Calculated properties

GGA-PBEsol run on LiHfZr2 (Pmm2) finished: E_form = 0.25 eV/atom
MACE-MPA-0+D3(BJ) (machine-learned potential) run on Li₂TaNbO₆ (P4/mmm, #123) finished: E_form = -2.61 eV/atom
GGA-PBEsol run on ZrSiC₂ (P3m1, #156) finished: E_form = -0.03 eV/atom
LAK run on BaPbHf2O6 (Pmm2) finished: E_form = -3.36 eV/atom